Simulation summary

Within LDA, Y,V-codoped polar orthorhombic ZrO2 (Pca2₁) with 3.12% Y and 3.12% V on the cation sites (0 GPa, one Zr30YVO64 quasirandom supercell, spatially uniform +P to −P switching, cross-plane oxygen motion through Pbcm) (remark: the same calculation in r2SCAN+rVV10 missed its lab check; real films switch at far lower fields) is found to have an intrinsic coercive field from max. dE/dP along the path, forward switching of 13.6 MV/cm and an intrinsic switching field from the maximum slope of the energy path, backward of 12.8 MV/cm.